DFT results

| Crystal | Symmetry | System | Functional | Remark | Result | experiment |
|---|---|---|---|---|---|---|
| monoclinic gallium(III) oxide | - | - | r2SCAN meta-GGA | - | formation energy -2.07 eV/atom | formation enthalpy -2.24 eV/atom (298 K) |
| tetragonal Al₅Ag₂Mn₉ | P4mm | - | r2SCAN meta-GGA | - | formation energy -0.17 eV/atom | - |
| tetragonal ordered Ti₂W₀.₅Mo₀.₅Bi | P4/mmm | face: (0 0 1) | r2SCAN meta-GGA | - | mean surface energy of the equilibrium shape 0.91 J/m²; share of the equilibrium shape on its main form of face 49 %; flatness of the equilibrium shape 1.67; elongation of the equilibrium shape 1; sphericity of the equilibrium shape 0.81; formation energy of a 5 nm particle 0.089 eV per atom | - |
| cubic AlLa₃Br₃ | Pm3̄m | - | r2SCAN+rVV10 | - | shear modulus 25 GPa; Young's modulus 64 GPa | - |
| orthorhombic ordered Mg₀.₅Cd₀.₅O | Pna2₁ | - | r2SCAN meta-GGA | - | volume 13.8 Å³/atom | - |
| hexagonal Nb₃Mg₂Tb₂NaB₁₂ | P6̄m2 | - | r2SCAN+rVV10 | - | volume 11.5 Å³/atom | - |
| takedaite (calcium orthoborate) | - | - | an estimate of Ce³⁺'s light (r2SCAN+U ΔSCF and a learned potential's force constants) | - | estimated Stokes shift of Ce³⁺ 0.24 eV; estimated width of each of Ce³⁺'s two emission bands at 300 K 200 meV | - |
| Hf2Nb4Ge6Sb5Te | P4mm | - | r2SCAN meta-GGA | - | bulk modulus 116 GPa | - |
| orthorhombic Pd₃Rb₂Se₄ | Fmmm | - | HSE06 hybrid DFT | - | calculated least direct gap 1.88 eV; calculated band gap with spin-orbit coupling 1.60 eV | - |
| Ba8Zn4TaW3O24 | Pm-3m | - | r2SCAN meta-GGA | - | magnetic moment 0.00 μB/atom | - |
| trigonal In₂Ni₃Sb | P3m1 | - | r2SCAN meta-GGA | - | formation energy -0.19 eV/atom | - |
| MnNi2Ga4 | R-3m | - | r2SCAN meta-GGA | - | formation energy -0.34 eV/atom | - |
| triclinic Cu₁₆La₇PbO₃₂ | P1 | - | HSE06 hybrid DFT | the magnetic order is undecided | magnetic moment 0.02 μB/atom | - |
| MgBe3Te4 | I-42m | - | r2SCAN+rVV10 | - | calculated least direct gap 2.36 eV | - |
| Ni2P | P-62m | (11-21) surface | r2SCAN meta-GGA | - | adsorption energy of whole H2O in r2SCAN -0.45 eV | - |
| rhombohedral CrFeAg₂Se₄ | R3m | - | r2SCAN meta-GGA | - | largest atomic moment 3.63 μB; magnetisation 0.20 T; size of the spin polarisation at Fermi level 3 %; lead of parallel spins over the best other order -46 meV per magnetic atom | - |
| MoNi6Si | Fm-3m | - | r2SCAN meta-GGA | - | magnetic moment 0.22 μB/atom | - |
| tetragonal RuLa₂ | I4/mmm | (105)-oriented surface | r2SCAN+rVV10 | - | surface energy 0.85 J/m2 | - |
| monoclinic zinc titanium nitride | Cc | (130)-oriented surface | r2SCAN+rVV10 | may be polar | surface energy 1.99 J/m2 | - |
| trigonal Bi₃Pb₂Ti₃Cs | P3̄m1 | - | r2SCAN+rVV10 | - | calculated band gap 0.00 eV | - |
| MgCd3Sb8Si2Br16 | P3m1 | - | DD-r2SCANH with spin-orbit coupling | - | excess of the least direct gap over the band gap by DD-r2SCANH 0.00 eV | - |
| orthorhombic Pb₁₃Pd₄Ca₃ | Pmma | - | r2SCAN meta-GGA | - | magnetic moment 0.00 μB/atom | - |
| orthorhombic Sn₃GaPd₂ | Pcca | (011)-oriented surface | r2SCAN meta-GGA | - | surface energy 0.75 J/m2 | - |
| ZnW6O12 | R-3 | (3-2-12) surface | r2SCAN meta-GGA | - | work function 4.17 eV | - |
| tetragonal HgK₂O₂ | I4/mmm | - | r2SCAN meta-GGA | - | formation energy -1.20 eV/atom | - |
| triclinic Au₂SiS₃ | P1̄ | gap: HSE06, wavelength: 589, thickness: 500 | r2SCAN+rVV10 | - | calculated Kane energy of the transition across the least direct gap 0.69 eV | - |
| monoclinic FeSb₈B₇F₆₄ | Pm | - | r2SCAN+rVV10 | - | calculated band gap 2.76 eV | - |
| triclinic lithium ditungstate | P1̄ | (001)-oriented surface | r2SCAN meta-GGA | - | ionization potential 8.54 eV | - |
| hexagonal MoTiC₂ | P6₃/mmc | - | r2SCAN meta-GGA | - | volume 10.2 Å³/atom | - |
| triclinic Ta₂Zr₄BeBr₁₂ | P1̄ | - | r2SCAN+rVV10 | - | magnetic moment 0.00 μB/atom | - |
| tetragonal PtNb | P4/nmm | - | r2SCAN meta-GGA | - | shear modulus 60 GPa; Young's modulus 164 GPa | - |
| orthorhombic barium orthotitanate | Pnma | - | r2SCANh | - | formation energy -3.29 eV/atom | Ba2TiO4 (monoclinic, P21/c): formation enthalpy -2233.4 kJ/mol (298 K) |